Computed values

RuSi [Pm-3m, cubic], unsupported nanowire of diameter 0.78 nm with its axis along [110], made, modeled as a periodic Ru8Si8 cell of 16 atoms
functional: RPBE on rescaled r²SCAN geometries
maximum atomic magnetic moment: 0.21 Bohr magnetons
algebraically smallest magnetic moment on any atom (largest moment defined as positive): -0.01 Bohr magnetons
sum of local magnetic moments per 16-atom cell: 1.14 Bohr magnetons

TiI4* → TiI3* + I* on Si-terminated C54-TiSi2(111) with 10.3 Cl/nm² preadsorbed, surface cell area 1.36 nm²
functional: rev-vdW-DF2
remark: this method missed its lab check on clean surfaces' barriers; the layer has a lower arrangement that the search missed; the surface itself rearranges; counts from the reactant's rearranged layer; the top may be too high, as its layer is in a higher form than the reactant's; may include a further rebuilding of the surface; it binds differently on the clean surface; the clean surface's value is doubtful
ΔΔE_TS (covered − clean, each vs. gas phase): 2.30 eV

Ru (0001), bare, reaction Mo(cht)(CO)3 → C10H7MoO3* + H* (by C-H scission; Mo(cht)(CO)3 = tricarbonyl(cycloheptatriene)molybdenum), 1.01 nm² supercell
functional: optB88-vdW//r²SCAN+rVV10
remark: r2SCAN+rVV10 missed its lab check on barriers; the adsorbed molecule has a nearly broken bond
reaction barrier from the adsorbed state: 0.98 eV

cyclo[CH2CH2CH2CH2CH2CH2CH2CH2]* → cyclo[CH2CH2CH2CH2CH2CH2CH2CH]* + H* on Ir(111)
functional: harmonic transition-state theory on optB88-vdW//rev-vdW-DF2
remark: the same calculation in rev-vdW-DF2 missed its lab check on barriers
log10 k_fwd (s⁻¹) at 200 °C: 6.1
log10 k_fwd (s⁻¹) at 300 °C: 7.3
log10 k_fwd (s⁻¹) at 400 °C: 8.1
log10(k_rev/s⁻¹) at 300 °C, per site at unit coverages: 7.3
log10 of the reaction probability per gas-surface collision at 300 °C: -1.2

BuPO3H2 adsorbed on Si(100)-(2×1), with one Cl on each dimer atom, coverage 0.42 per nm², reacted: 1 of its O on 1 Si, Cl came loose from the slab, and in the surface 1 Si-Cl bond opened
functional: rev-vdW-DF2//r²SCAN+rVV10
remark: not checked against measurements; other products may be lower
E_ads for reactive adsorption from the gas phase (negative if exothermic): -0.80 eV

the reactant complex of the gas-phase abstraction MoF5 + CH3 → MoF4 + CH3F, triplet
functional: r²SCAN-D4//ωB97X-D3(BJ)
remark: not checked against measurements
relative enthalpy ΔH at 298 K (isolated reactants taken as zero): -31.1 kJ mol⁻¹

MoSi2 [I4/mmm, tetragonal], substitutional platinum on the silicon site
functional: RPBE
remark: not checked against measurements
E_f − E_f,min for Pt sites, Mo-rich limit bounded by zero native defect formation energy: 0.00 eV
E_f − E_f,min for Pt sites, Si-rich limit bounded by zero native defect formation energy: 4.74 eV
relative formation energy of Pt (most stable site = 0) at chemical potentials midway between the two limits: 0.72 eV

a single Cu adatom on Ti(0001)
functional: transition-state theory on RPBE with PBEsol's prefactor
remark: the same calculation in r2SCAN+rVV10 missed its lab check on barriers; only a scale, as the barrier is under 3 kT
per-path rate constant for hopping in the lowest-barrier direction at 25 °C: 8.7e+11 s⁻¹
per-path rate constant for hopping in the lowest-barrier direction at 100 °C: 1e+12 s⁻¹
per-path rate constant for hopping in the lowest-barrier direction at 250 °C: 1.3e+12 s⁻¹
per-path rate constant for hopping in the lowest-barrier direction at 400 °C: 1.5e+12 s⁻¹